First-principles data

tetragonal MgSn₃Sb₃As (space group P4mm, tetragonal) / r²SCAN / net magnetization 0.00 μB/atom
tetragonal LiBiSnS₄ (space group P4/nnc, tetragonal) / r2SCAN+rVV10 / net magnetization 0.00 μB/atom
monoclinic KTlGa₂Te₃ (space group P2/m, monoclinic) / r2SCAN+rVV10 / ΔEf -0.61 eV/atom
orthorhombic stannous sulfide (space group Pnma, orthorhombic), temperature: 300, bands: hse06, carriers: holes, doping: 19 / r2SCAN's bands fitted to HSE06's (with spin-orbit coupling) / Eg of the adopted band structure in HSE06 with spin-orbit interaction 1.16 eV
cubic GaAl₃Sb₄ (space group P4̄3m, cubic) / r2SCAN+rVV10 / r2SCAN-BTE κl ∥ a at room temperature 41.42 W/(m K) / lattice thermal conductivity along the b axis at room temperature (BTE, r2SCAN) 41.42 W/(m K) / κph ∥ c (300 K, BTE, r2SCAN) 41.42 W/(m K) / phonon mean free path at which the normalized cumulative κL reaches 0.5 (BTE with r2SCAN, T = 300 K) 769.5 nm / isotopically pure average lattice thermal conductivity at room temperature (r2SCAN, BTE) 42.34 W/(m K) / proportion of heat-carrying phonon scattering due to four-phonon interactions in an r2SCAN BTE calculation at room temperature 17.0 %
rhombohedral YTh₄N₅ (space group R3̄m, rhombohedral) / r2SCAN, at 300 K with vibrations / equilibrium volume at room temperature (r2SCAN + phonons) 16.93 Å³/atom
rhombohedral Ge₂Te₃ (space group R3̄m, rhombohedral), (112̄6) surface plane / r2SCAN+rVV10 / electron work function 4.92 eV
orthorhombic Cu₂CdPtO₄ (space group Cmmm, orthorhombic) / r2SCAN+U / shear modulus 29 GPa / Young modulus 81 GPa
MgB4 (space group Pnma) / r²SCAN / ΔEf -0.18 eV/atom [lab value: formation enthalpy = -105.1 kJ/mol (298 K)]
tetragonal Sc₂GaAl₅ (space group P4/mmm, tetragonal), (112) surface plane / r2SCAN+rVV10 / electron work function 4.36 eV
monoclinic Bi₃S₄Cl (space group C2/m, monoclinic) / r²SCAN / ΔEf -0.54 eV/atom
monoclinic HfV₂O₆ (space group C2/m, monoclinic) / r2SCAN+U / ΔEf -2.89 eV/atom